Computed values

Crystal  Symmetry  Theory  Perceptual lightness L*  CIELAB a*  b* value  C* value in CIELAB color space
YRhGa6  P4/mmm  r²SCAN  81  -1  2  3
ordered Zr0.2Ti0.8Mn  P4/mmm  r²SCAN  72  2  -1  2
Hf2Au2Al  Cmmm  r²SCAN  77  -1  2  3
La4Ni3Si  Pmm2  r²SCAN  78  0.00  1  1
La2Pd2Cu  Immm  r²SCAN  75  6  4  7
La2RhIr3Si4  P-4m2  r²SCAN  75  0.00  8  8
MgPd4Ag  C2/m  r²SCAN  80  0.00  1  1
CaAgBi  P6_3/mmc  r2SCAN+rVV10  81  -3  -1  3
Sc3Ru3GeAs2  P-62m  r²SCAN  74  1  -2  2
Ag2SnBi  Pbcm  r2SCAN+rVV10  91  0.00  2  2
Ta2PtSe4S2  C2/m  r2SCAN+rVV10  64  -1  0.00  1
La2RuInC  P4/mmm  r²SCAN  80  2  4  5
Mo2Rh6Pt  C2/m  r²SCAN  88  0.00  0.00  0.00
NiIr2Se4  Fd-3m  r²SCAN  72  -4  -4  6
CoIr  R-3m  r²SCAN  88  0.00  5  5
CaCu2In2  C2/m  r²SCAN  79  6  3  7
LaPd8Bi2  Immm  r²SCAN  79  4  6  7
La2Pd3Ga  Fmmm  r²SCAN  73  5  -1  5
Sc4Ru2PdZn  R-3m  r²SCAN  74  3  5  6
Ca2ZnGa  Fm-3m  r²SCAN  79  7  -5  9
NbCuGeSi  P4/nmm  r²SCAN  78  1  0.00  1
Ba3NiSn4  Pmmn  r²SCAN  70  2  -6  6
Y3NiPd2In3  P-62m  r²SCAN  77  -4  4  6
YZnGa  P63/mmc  r²SCAN  73  7  7  10
YbPtGe  Pnma  r²SCAN  73  -3  5  6
Nb2Pd  P4/nmm  r²SCAN  82  0.00  4  4
SrMg4Ge2  P4_2/mnm  r²SCAN  81  -3  0.00  3
Nb2MoCu  P4/mmm  r²SCAN  80  2  0.00  2
CaPd8Al4  I4/mmm  r²SCAN  79  4  2  4
Ta5Nb6Au  Immm  r²SCAN  82  0.00  8  8
Ba2Sn3Sb  Fmmm  r²SCAN  73  -4  1  4
Sr6Pd5  Immm  r²SCAN  80  0.00  9  9